Simulation summary

DFT (r2SCAN) predicts that KTe3O6F [R-3] has an electron mass (in the ab plane) of 1.1 m_e and an electron mass (along c) of 2.0 m_e. r²SCAN+U gives KCe2I6 [P-31m] an electron mass (in the ab plane) of 18 m_e. DFT (r2SCAN) predicts that Ba3ZnPtO6 [R-3c] has an electron mass (in the ab plane) of 7.5 m_e and an electron mass (along c) of 6.9 m_e. r²SCAN+U gives Na5MnZr2F15 [Cmcm] an electron mass (along c) of 7.3 m_e, an electron mass (along a) of 13 m_e and an electron mass (along b) of 14 m_e. r²SCAN+U+rVV10 predicts that MoF5 [C2/m] has an electron mass (at 3° from the normal to the ab plane) of 10 m_e and an electron mass (at 3° from a) of 21 m_e. DFT (r2SCAN) predicts that Ag3Zn2F7 [I4/mmm] has an electron mass (in the ab plane) of 0.45 m_e and an electron mass (along c) of 0.43 m_e. r²SCAN+rVV10 gives Cs4ErY3Se8 [R-3m] an electron mass (in the ab plane) of 0.45 m_e and an electron mass (along c) of 0.57 m_e. r²SCAN+U gives Ba2FeWO6 [Immm] an electron mass (along b) of 0.82 m_e, an electron mass (along a) of 1.2 m_e and an electron mass (along c) of 6.3 m_e. r²SCAN+rVV10 predicts that Tl5PuTe4 [C2/m] has an electron mass (at 22° from [10−1]) of 0.26 m_e, an electron mass (along b) of 0.29 m_e and an electron mass (at 18° from [101]) of 1.9 m_e. r²SCAN+rVV10 gives ZrTeS2 [P2_1/m] an electron mass (at 2° from a) of 0.072 m_e, an electron mass (along b) of 1.5 m_e and an electron mass (at 2° from the normal to the ab plane) of 1.7 m_e. r²SCAN+U predicts that Ca4ZnFe3Si8O24 [P2] has an electron mass (at 15° from [10−1]) of 0.51 m_e, an electron mass (along b) of 0.53 m_e and an electron mass (at 19° from [101]) of 0.54 m_e. r²SCAN+U gives KCr2SnO8 [P1] an electron mass (at 6° from the normal to the bc plane) of 8.2 m_e, an electron mass (at 14° from b) of 12 m_e and an electron mass (at 12° from the normal to the ab plane) of 26 m_e. DFT (r2SCAN) gives RbKIn2O2 [Cm] an electron mass (at 2° from [10−1]) of 0.38 m_e, an electron mass (at 20° from the normal to the ab plane) of 0.48 m_e and an electron mass (along b) of 0.61 m_e. r²SCAN+rVV10 predicts that Cu2InAlTe4 [I-4] has an electron mass (in the ab plane) of 0.18 m_e and an electron mass (along c) of 0.24 m_e. r²SCAN+U gives WO(PO4) [Pna2_1] an electron mass (along c) of 0.37 m_e. r²SCAN+rVV10 predicts that KNaGe2Cl6 [C2/c] has an electron mass (at 8° from the normal to the bc plane) of 1.1 m_e, an electron mass (along b) of 1.5 m_e and an electron mass (at 8° from c) of 3.5 m_e. r²SCAN+rVV10 predicts that NpSe2S [P2_1/m] has an electron mass (along b) of 4.9 m_e and an electron mass (along a) of 7.3 m_e. r²SCAN+rVV10 gives Ca2AgBiSe4 [P2/m] an electron mass (along b) of 0.16 m_e, an electron mass (at 13° from [101]) of 0.46 m_e and an electron mass (at 13° from [10−1]) of 0.74 m_e. r²SCAN+rVV10 gives Tb3NTe3 [P21/c] an electron mass (at 12° from the normal to the ab plane) of 0.72 m_e, an electron mass (at 12° from a) of 1.3 m_e and an electron mass (along b) of 1.5 m_e. r²SCAN+rVV10 predicts that Sr2YInTe5 [Cmc21] has an electron mass (along a) of 0.17 m_e, an electron mass (along c) of 0.29 m_e and an electron mass (along b) of 29 m_e. r²SCAN+rVV10 predicts that GeI2 [R-3m] has an electron mass (in the ab plane) of 0.25 m_e and an electron mass (along c) of 1.9 m_e. DFT (r2SCAN) gives AgSn4(PO4)6 [P-1] an electron mass (at 16° from a) of 3.5 m_e, an electron mass (at 16° from [01−1]) of 5.2 m_e and an electron mass (at 20° from [1−1−1]) of 16 m_e. r²SCAN+rVV10 gives NaReH2Cl8 [P-1] an electron mass (at 20° from b) of 2.5 m_e and an electron mass (at 20° from the normal to the bc plane) of 3.1 m_e. DFT (r2SCAN) predicts that La2BiH2I [P-3m1] has an electron mass (in the ab plane) of 0.43 m_e and an electron mass (along c) of 0.58 m_e. r²SCAN+rVV10 predicts that SrPb2Br6 [C2/m] has an electron mass (along b) of 0.31 m_e, an electron mass (at 3° from the normal to the bc plane) of 0.66 m_e and an electron mass (at 3° from c) of 1.9 m_e. r²SCAN+U gives MnV3(PO4)4 [Pm] an electron mass (along b) of 4.0 m_e, an electron mass (along a) of 4.8 m_e and an electron mass (along c) of 33 m_e. DFT (r2SCAN) predicts that Gd2Ge2O7 [C2/m] has an electron mass (at 28° from c) of 0.43 m_e, an electron mass (along b) of 0.52 m_e and an electron mass (at 28° from the normal to the bc plane) of 0.55 m_e. DFT (r2SCAN) gives CaPtO3 [P6_322] an electron mass (in the ab plane) of 6.5 m_e and an electron mass (along c) of 1.1 m_e. r²SCAN+rVV10 gives KPdPS4 [P42/mnm] an electron mass (in the ab plane) of 0.59 m_e and an electron mass (along c) of 3.0 m_e. r²SCAN+rVV10 gives Cs2NaTlAs2 [Ibam] an electron mass (along c) of 0.33 m_e, an electron mass (along a) of 0.99 m_e and an electron mass (along b) of 4.2 m_e. DFT (r2SCAN) gives RbNp2F7 [Cmmm] an electron mass (along c) of 0.60 m_e, an electron mass (along a) of 0.66 m_e and an electron mass (along b) of 0.69 m_e. r²SCAN+U gives CaNiSiO4·H2O [Cc] an electron mass (at 20° from the normal to the ab plane) of 10 m_e and an electron mass (at 20° from a) of 20 m_e.